Calculated properties

Compound & Space group & Case & Theory & Remark & Result \\
\hline
SrCaSi4 & P-3m1 & (11-20) surface, 5.9 Å film & DFT-PBEsol & doubtful & density of states within about 0.2 eV of the Fermi energy 0.423 states/eV per atom \\
Sc3RhGaAl2Sn2 & - & (010) film, about 12 Å thick ({10-10} on the underlying hexagonal axes), with Mg for the outermost Sc & BEEF-vdW & - & density of states within about 0.2 eV of the Fermi energy 0.451 states/eV per atom \\
tetragonal Bi3Pd4 & I4/mmm & - & DFT-r2SCAN & - & density of states within about 0.2 eV of the Fermi energy 0.316 states/eV per atom; modulus of rigidity (Hill average) 22.24 GPa; Hill-averaged Young's modulus 62.46 GPa; single-crystal elastic constant C11 130.8 GPa; single-crystal elastic constant C12 102.2 GPa; single-crystal elastic constant C13 90.44 GPa \\
tetragonal CuFeO & P4/nmm & (100) slab, 11.3 Å thin film & DFT-HSE06 & not the ground state & density of states within about 0.2 eV of the Fermi energy 0.079 states/eV per atom; DOS spin polarization near EF -44.35 %; maximum spin magnetic moment on a single atom 3.574 μ_B \\
Nb2ZnAl3 & P63/mmc & (10-10) surface, 8.9 Å film & DFT-HSE06 & - & density of states within about 0.2 eV of the Fermi energy 0.350 states/eV per atom \\
tetragonal PtRhScY & P4mm & (110) slab, 9.4 Å thin film & DFT-r2SCAN & doubtful & density of states within about 0.2 eV of the Fermi energy 0.554 states/eV per atom \\
monoclinic NiFeSe4 & C2/m & - & DFT (LDA) & - & density of states within about 0.2 eV of the Fermi energy 0.783 states/eV per atom; DOS spin polarization near EF -42.08 %; maximum spin magnetic moment on a single atom 1.216 μ_B \\
monoclinic Co2NbTa & P21/m & (010) slab, 7.8 Å thin film & vdW-DF2 & - & density of states within about 0.2 eV of the Fermi energy 0.983 states/eV per atom \\
rhombohedral In2Sc2S & R-3m & (11-20) slab, 3.5 Å thin film & DFT-HSE06 & - & density of states within about 0.2 eV of the Fermi energy 0.897 states/eV per atom \\
L12 Pt3Ti & - & - & DFT (LDA) & - & density of states within about 0.2 eV of the Fermi energy 0.457 states/eV per atom; mean carrier speed at the Fermi energy 2.482 10⁵ m/s \\
tetragonal ZnMg2Ba3 & P4/mmm & (110) slab, 11.6 Å thin film & r²SCAN+SOC & doubtful & density of states within about 0.2 eV of the Fermi energy 1.097 states/eV per atom \\
tetragonal In4Ba9 & I4/m & (101) slab, 10.8 Å thin film & DFT-PBEsol & - & density of states within about 0.2 eV of the Fermi energy 0.986 states/eV per atom \\
Ca5LaN4 & C2/m & (100) surface, 22.7 Å film & DFT-r2SCAN & - & density of states within about 0.2 eV of the Fermi energy 0.292 states/eV per atom \\
ErNi2Ge2 & I4/mmm & - & LDA+U & - & density of states within about 0.2 eV of the Fermi energy 0.784 states/eV per atom; DOS spin polarization near EF -15.80 %; maximum spin magnetic moment on a single atom 2.936 μ_B \\
hexagonal Au5Sc & P-62m & (10-10) slab, 13.0 Å thin film & DFT-r2SCAN & - & density of states within about 0.2 eV of the Fermi energy 0.434 states/eV per atom \\
hexagonal Cd2Pr & P6/mmm & (10-10) slab, 8.8 Å thin film & PBEsol+U+SOC & - & density of states within about 0.2 eV of the Fermi energy 1.436 states/eV per atom; maximum spin magnetic moment on a single atom 2.413 μ_B; maximum absolute local orbital moment 0.258 μ_B \\
Sr3Au2Sn & P4/mmm & (110) surface, 8.0 Å film & DFT-HSE06 & doubtful & density of states within about 0.2 eV of the Fermi energy 0.354 states/eV per atom \\
tetragonal ZnNi2Mo & P4/mmm & - & DFT-HSE06 & - & density of states within about 0.2 eV of the Fermi energy 0.497 states/eV per atom; mean carrier speed at the Fermi energy 4.916 10⁵ m/s \\
PdPtSb2 & P-3m1 & (10-10) surface, 3.6 Å film & DFT (LDA) & - & density of states within about 0.2 eV of the Fermi energy 0.920 states/eV per atom \\
NpIr2Si2 & P4/nmm & (100) surface, 4.1 Å film & DFT-r2SCAN & not the ground state & density of states within about 0.2 eV of the Fermi energy 0.636 states/eV per atom; DOS spin polarization near EF 51.56 %; maximum spin magnetic moment on a single atom 3.433 μ_B \\
monoclinic Zn2Au2Pd5 & C2/m & (010) slab, 7.9 Å thin film & DFT-HSE06 & doubtful & density of states within about 0.2 eV of the Fermi energy 0.216 states/eV per atom \\
monoclinic Mo2SeTe3 & Pm & 2D form, 1 monolayer & SG4 & - & density of states within about 0.2 eV of the Fermi energy 0.259 states/eV per atom \\
orthorhombic CrSnAgSe3 & Cmcm & (010) slab, 14.4 Å thin film & DFT-r2SCAN & - & density of states within about 0.2 eV of the Fermi energy 0.103 states/eV per atom; DOS spin polarization near EF 82.75 %; maximum spin magnetic moment on a single atom 3.072 μ_B \\
CoPTe & Pmn21 & (100) surface, 7.2 Å film & DFT-r2SCAN & - & density of states within about 0.2 eV of the Fermi energy 0.466 states/eV per atom \\